Simulation summary

At the HSE level, the (100) face of Zn$_2$SnGeAs$_4$ [I-4, tetragonal] (5.7 Å slab) shows a theoretical band gap of 0.47 eV. At the MS1 level, a (001) film of Ir2NiGe4 (about 11 Å thick (on the ordered crystal's own axes)) shows a theoretical band gap of 0.00 eV.